With LAK, we obtain for YPtAl (Pnma) (r2SCAN-relaxed structure, b < a < c) a Sharvin conductance per unit area through the (001) plane of 0.315 ×10¹⁵ S/m², a Sharvin conductance per unit area through the (100) plane of 0.391 ×10¹⁵ S/m², a Sharvin conductance per unit area through the (010) plane of 0.414 ×10¹⁵ S/m², a Sharvin conductance per unit area through the (110) plane of 0.427 ×10¹⁵ S/m², a Sharvin conductance per unit area through the (101) plane of 0.390 ×10¹⁵ S/m² and a Sharvin conductance per unit area through the (011) plane of 0.399 ×10¹⁵ S/m².
Calculations on Ca2Hg (Pnma) (r2SCAN structure, axes b < a < c) with LAK yield a Sharvin conductance per unit area through the (111) plane of 0.389 ×10¹⁵ S/m².
Calculations on Y3Cu4Ge4 (Immm) (crystal structure from r²SCAN, cell edges a, b, c in order of increasing length) with GGA-PBEsol yield a Sharvin conductance per unit area through the (001) plane of 0.186 ×10¹⁵ S/m², a Sharvin conductance per unit area through the (100) plane of 0.290 ×10¹⁵ S/m², a Sharvin conductance per unit area through the (010) plane of 0.222 ×10¹⁵ S/m², a Sharvin conductance per unit area through the (110) plane of 0.289 ×10¹⁵ S/m², a Sharvin conductance per unit area through the (101) plane of 0.287 ×10¹⁵ S/m² and a Sharvin conductance per unit area through the (011) plane of 0.226 ×10¹⁵ S/m².
With HSE, we obtain for HfCoP (Pnma) (r2SCAN-relaxed structure, b < a < c) (remark: its Fermi surface is small, so slight doping could change this greatly) a Sharvin conductance per unit area through the (111) plane of 0.0448 ×10¹⁵ S/m².
Calculations on Sr3Al2Sn2 (Immm) (r2SCAN structure, axes a < b < c) with GGA-PBEsol yield a Sharvin conductance per unit area through the (001) plane of 0.0639 ×10¹⁵ S/m², a Sharvin conductance per unit area through the (100) plane of 0.227 ×10¹⁵ S/m², a Sharvin conductance per unit area through the (010) plane of 0.178 ×10¹⁵ S/m², a Sharvin conductance per unit area through the (110) plane of 0.215 ×10¹⁵ S/m², a Sharvin conductance per unit area through the (101) plane of 0.222 ×10¹⁵ S/m² and a Sharvin conductance per unit area through the (011) plane of 0.174 ×10¹⁵ S/m².
With r²SCAN with spin–orbit coupling, we obtain for SrNiIn4 (Cmcm) (relaxed using the r2SCAN functional, a the shortest axis and b the longest) a Sharvin conductance per unit area through the (001) plane of 0.418 ×10¹⁵ S/m², a Sharvin conductance per unit area through the (100) plane of 0.547 ×10¹⁵ S/m², a Sharvin conductance per unit area through the (010) plane of 0.356 ×10¹⁵ S/m², a Sharvin conductance per unit area through the (110) plane of 0.539 ×10¹⁵ S/m², a Sharvin conductance per unit area through the (101) plane of 0.517 ×10¹⁵ S/m² and a Sharvin conductance per unit area through the (011) plane of 0.422 ×10¹⁵ S/m².
Calculations on Zr2SnC MAX phase (crystal structure from r2SCAN) with GGA-PBEsol yield a Sharvin conductance per unit area through the (0001) plane of 0.357 ×10¹⁵ S/m², a Sharvin conductance per unit area through the (10-10) plane of 0.537 ×10¹⁵ S/m², a Sharvin conductance per unit area through the (11-20) plane of 0.540 ×10¹⁵ S/m² and a Sharvin conductance per unit area through the (10-11) plane of 0.539 ×10¹⁵ S/m².
Calculations on Ta2Be (I4/mcm) (crystal structure from r2SCAN) with HSE yield a Sharvin conductance per unit area through the (001) plane of 0.635 ×10¹⁵ S/m², a Sharvin conductance per unit area through the (100) plane of 0.493 ×10¹⁵ S/m², a Sharvin conductance per unit area through the (110) plane of 0.508 ×10¹⁵ S/m², a Sharvin conductance per unit area through the (101) plane of 0.612 ×10¹⁵ S/m² and a Sharvin conductance per unit area through the (111) plane of 0.592 ×10¹⁵ S/m².
Calculations on CsCl-type NiBe with r²SCAN with spin–orbit coupling (remark: not checked against measurements; the lattice has imaginary phonons at 295 K in one or more functionals) yield a Sharvin conductance per unit area through the (001) plane of 0.994 ×10¹⁵ S/m², a Sharvin conductance per unit area through the (110) plane of 0.962 ×10¹⁵ S/m², a Sharvin conductance per unit area through the (111) plane of 0.990 ×10¹⁵ S/m² and an orientation-averaged ballistic conductance per unit area of 0.980 ×10¹⁵ S/m².
With LAK, we obtain for CaAl2Ge2 (P-3m1) (r2SCAN structure) (remark: its Fermi surface is small, so slight doping could change this greatly) a Sharvin conductance per unit area through the (0001) plane of 0.00665 ×10¹⁵ S/m², a Sharvin conductance per unit area through the (10-10) plane of 0.0119 ×10¹⁵ S/m², a Sharvin conductance per unit area through the (11-20) plane of 0.0120 ×10¹⁵ S/m² and a Sharvin conductance per unit area through the (10-11) plane of 0.0112 ×10¹⁵ S/m².
Calculations on Pd3Bi (Pmma) (r2SCAN-relaxed structure, c < b < a) with LAK yield a Sharvin conductance per unit area through the (001) plane of 0.471 ×10¹⁵ S/m², a Sharvin conductance per unit area through the (100) plane of 0.368 ×10¹⁵ S/m², a Sharvin conductance per unit area through the (010) plane of 0.345 ×10¹⁵ S/m², a Sharvin conductance per unit area through the (110) plane of 0.353 ×10¹⁵ S/m², a Sharvin conductance per unit area through the (101) plane of 0.462 ×10¹⁵ S/m² and a Sharvin conductance per unit area through the (011) plane of 0.415 ×10¹⁵ S/m².
With LAK, we obtain for Rb2Au3 (Immm) (crystal structure from r²SCAN, cell edges a, b, c in order of increasing length) a Sharvin conductance per unit area through the (111) plane of 0.290 ×10¹⁵ S/m².
With LAK, we obtain for Li (Im-3m) (remark: not checked against measurements) a Sharvin conductance per unit area through the (001) plane of 0.775 ×10¹⁵ S/m², a Sharvin conductance per unit area through the (110) plane of 0.769 ×10¹⁵ S/m², a Sharvin conductance per unit area through the (111) plane of 0.793 ×10¹⁵ S/m² and an orientation-averaged ballistic conductance per unit area of 0.776 ×10¹⁵ S/m².
With HSE, we obtain for 1T-NiTe2 (crystal structure from r2SCAN) (remark: without dispersion, so weakly bound layers or chains may lie too far apart) a Sharvin conductance per unit area through the (0001) plane of 0.471 ×10¹⁵ S/m², a Sharvin conductance per unit area through the (10-10) plane of 0.463 ×10¹⁵ S/m², a Sharvin conductance per unit area through the (11-20) plane of 0.475 ×10¹⁵ S/m² and a Sharvin conductance per unit area through the (10-11) plane of 0.458 ×10¹⁵ S/m².
With LAK, we obtain for La2NiGa10 (I4/mmm) (crystal structure from r2SCAN) a Sharvin conductance per unit area through the (001) plane of 0.128 ×10¹⁵ S/m², a Sharvin conductance per unit area through the (100) plane of 0.288 ×10¹⁵ S/m², a Sharvin conductance per unit area through the (110) plane of 0.269 ×10¹⁵ S/m², a Sharvin conductance per unit area through the (101) plane of 0.286 ×10¹⁵ S/m² and a Sharvin conductance per unit area through the (111) plane of 0.268 ×10¹⁵ S/m².
With HSE, we obtain for Ba3Ir4Ge16 (I4/mmm) (crystal structure from r2SCAN) a Sharvin conductance per unit area through the (001) plane of 0.264 ×10¹⁵ S/m², a Sharvin conductance per unit area through the (100) plane of 0.331 ×10¹⁵ S/m², a Sharvin conductance per unit area through the (110) plane of 0.331 ×10¹⁵ S/m², a Sharvin conductance per unit area through the (101) plane of 0.329 ×10¹⁵ S/m² and a Sharvin conductance per unit area through the (111) plane of 0.329 ×10¹⁵ S/m².
Calculations on C49 HfSi2 (Cmcm) with r²SCAN with spin–orbit coupling (remark: not checked against measurements) yield a Sharvin conductance per unit area through the (111) plane of 0.372 ×10¹⁵ S/m² and an orientation-averaged ballistic conductance per unit area of 0.334 ×10¹⁵ S/m².
Calculations on Hf5Pd9P7 (Amm2) (relaxed using the r2SCAN functional, a the shortest axis and b the longest) with r²SCAN yield a Sharvin conductance per unit area through the (001) plane of 0.147 ×10¹⁵ S/m², a Sharvin conductance per unit area through the (100) plane of 0.147 ×10¹⁵ S/m², a Sharvin conductance per unit area through the (010) plane of 0.0900 ×10¹⁵ S/m², a Sharvin conductance per unit area through the (110) plane of 0.146 ×10¹⁵ S/m², a Sharvin conductance per unit area through the (101) plane of 0.161 ×10¹⁵ S/m² and a Sharvin conductance per unit area through the (011) plane of 0.147 ×10¹⁵ S/m².
Calculations on CaPb (P4/mmm) (crystal structure from r2SCAN) with r²SCAN with spin–orbit coupling (remark: the lattice has imaginary phonons at 295 K in one or more functionals) yield a Sharvin conductance per unit area through the (001) plane of 0.188 ×10¹⁵ S/m², a Sharvin conductance per unit area through the (100) plane of 0.451 ×10¹⁵ S/m², a Sharvin conductance per unit area through the (110) plane of 0.534 ×10¹⁵ S/m², a Sharvin conductance per unit area through the (101) plane of 0.402 ×10¹⁵ S/m² and a Sharvin conductance per unit area through the (111) plane of 0.498 ×10¹⁵ S/m².
With r²SCAN with spin–orbit coupling, we obtain for MnP-type NiSi (Pnma) (remark: not checked against measurements) a Sharvin conductance per unit area through the (111) plane of 0.609 ×10¹⁵ S/m² and an orientation-averaged ballistic conductance per unit area of 0.595 ×10¹⁵ S/m².
With HSE, we obtain for beta-MgAgSb (P4/nmm) (r2SCAN structure) a Sharvin conductance per unit area through the (001) plane of 0.0954 ×10¹⁵ S/m², a Sharvin conductance per unit area through the (100) plane of 0.100 ×10¹⁵ S/m², a Sharvin conductance per unit area through the (110) plane of 0.110 ×10¹⁵ S/m², a Sharvin conductance per unit area through the (101) plane of 0.107 ×10¹⁵ S/m² and a Sharvin conductance per unit area through the (111) plane of 0.112 ×10¹⁵ S/m².
With GGA-PBEsol, we obtain for Hf2Ge (I4/mcm) (r2SCAN structure) a Sharvin conductance per unit area through the (001) plane of 0.565 ×10¹⁵ S/m², a Sharvin conductance per unit area through the (100) plane of 0.285 ×10¹⁵ S/m², a Sharvin conductance per unit area through the (110) plane of 0.287 ×10¹⁵ S/m², a Sharvin conductance per unit area through the (101) plane of 0.495 ×10¹⁵ S/m² and a Sharvin conductance per unit area through the (111) plane of 0.453 ×10¹⁵ S/m².
Calculations on Mn5Si3-type Zr5Si3 (crystal structure from r2SCAN) with HSE yield a Sharvin conductance per unit area through the (0001) plane of 0.315 ×10¹⁵ S/m², a Sharvin conductance per unit area through the (10-10) plane of 0.220 ×10¹⁵ S/m², a Sharvin conductance per unit area through the (11-20) plane of 0.222 ×10¹⁵ S/m² and a Sharvin conductance per unit area through the (10-11) plane of 0.298 ×10¹⁵ S/m².
Calculations on YIrSn (Pnma) (r2SCAN structure, axes b < a < c) with HSE yield a Sharvin conductance per unit area through the (111) plane of 0.438 ×10¹⁵ S/m².